First-principles data

Compound, Symmetry, System, Method, Remark, Result
SnSTe, -, "2D form, bilayer, parallel stacking, Te over Sn", r²SCAN+D3(BJ), -, density of states within about 0.2 eV of the Fermi level 0.274 states/eV per atom; binding energy of the two layers 0.296 J/m²
K₂AgAs, Cmcm, -, PBE+D3(BJ), -, calculated band gap 1.25 eV
MgCu₂Sn, P6₃/mmc, -, PBE, -, density of states within about 0.4 eV of the Fermi level 0.262 states/eV per atom
PdPtTe2Se2, P3m1, 1 + 1 superlattice, LDA, -, density of states within about 0.4 eV of the Fermi level 0.386 states/eV per atom
Ge₂SbScSe₅, -, 2D form, r²SCAN, -, calculated smallest direct gap 0.883 eV
Mg₂AuAgCd₂, P6̄m2, -, PW91, doubtful: it includes the strain energy of another functional's geometry, formation energy -0.25 eV per atom
Hg2SeS, P3m1, -, MACE-MPA-0 (machine-learned potential), -, volume 29.1 Å³ per atom
NbWMo₆, Pmmm, "superlattice, 2/2 stacking", PBE, -, density 11.03 g/cm³; mean distance to the nearest neighbour 2.737 Å; lattice constant a 3.175 Å; lattice constant b 6.356 Å; lattice constant c 12.72 Å; mean distance from W to its 8 nearest neighbours 2.749 Å
TiPtSi, F-43m, -, PET-OMAD-S+D3(BJ) (machine-learned potential), -, formation energy -0.96 eV per atom
NaLiTe, P4/nmm, -, SCAN, doubtful: it includes the strain energy of another functional's geometry, formation energy -1.14 eV per atom
ordered Al₀.₅Ga₀.₅P₀.₅As₀.₂₅Sb₀.₂₅, C2, "superlattice, 1/1 stacking", PBEsol, -, formation energy -0.34 eV per atom
tin(IV) sulfide, -, 2D form, HSE06, -, electron affinity 4.96 eV